B3LYP-D4/C-PCM gives the second transition state in the aqueous oxidation of the In-As bond of In(OH)2(H2O)-AsH2 (a cluster model of InAs) by H2O2 (3 further explicit waters, etchant at 1 mol/L, multistep oxidation; at this point: 2 H transfers) an In–As_LG distance (LG: leaving group) of 2.668 Å and a magnitude of the imaginary frequency ν‡ of 697 cm⁻¹.
B3LYP-D4/C-PCM predicts that the fourth transition state in the aqueous oxidation of the In-As bond of In(OH)2(H2O)-AsH2 (a cluster model of InAs) by H2O2 with H3O⁺ (3 further explicit waters, etchant at 1 mol/L, its parts already together, multistep oxidation; at this point: In-As breaks) (remark: the vibrations don't confirm a saddle) has an In–As_LG distance (LG: leaving group) of 3.952 Å and a magnitude of the imaginary frequency ν‡ of 28 cm⁻¹.
B3LYP-D4/C-PCM predicts that the second intermediate in the aqueous cleavage of the In-As bond of In(OH)2(H2O)-AsH2 (a cluster model of InAs) by H2SO4 (3 further explicit waters, etchant at 1 mol/L, its parts already together, a path on which the metal first binds the new group; at this point: with the bond whole and a new group other than water on the metal) has an In–As_LG distance (LG: leaving group) of 2.696 Å.
B3LYP-D4/C-PCM predicts that the first transition state in the aqueous cleavage of the In-As bond of In(OH)2(H2O)-AsH2 (a cluster model of InAs) by acid hydrolysis with H3O⁺ (3 further explicit waters, etchant at 1 mol/L, hydrolysis; at this point: 3 H transfers) has an In–As_LG distance (LG: leaving group) of 2.573 Å and a magnitude of the imaginary frequency ν‡ of 989 cm⁻¹.
B3LYP-D4/C-PCM gives the 2nd intermediate of In-As scission in InAs wet etching (etchant H3PO4, water solvent, cluster model InCl2(H2O)-AsH2) (3 further explicit waters, etchant at 1 mol/L, a path on which the metal first binds the new group; at this point: with the bond whole and a new group other than water on the metal) an In–As_LG distance (LG: leaving group) of 2.731 Å.
B3LYP-D4/C-PCM gives TS2 for In–As bond cleavage in In(OH)2(H2O)-AsH2 (InAs cluster model) by aqueous HF2⁻ (3 further explicit waters, etchant at 1 mol/L, a path on which the metal first binds the new group; at this point: H transfer) an In–As_LG distance (LG: leaving group) of 2.605 Å and a magnitude of the imaginary frequency ν‡ of 544 cm⁻¹.
B3LYP-D4/C-PCM predicts that the first intermediate of In–As bond scission in In(OH)2(H2O)-AsH2 (InAs cluster model) by HCl in water (3 further explicit waters, etchant at 1 mol/L, its parts already together, a path on which the metal first binds the new group; at this point: with the bond whole and a new group other than water on the metal) has an In–As_LG distance (LG: leaving group) of 2.588 Å, an In–Cl bond distance (new bond) of 2.459 Å and an angle subtended at the central atom by the added group and the leaving group of 122 degrees.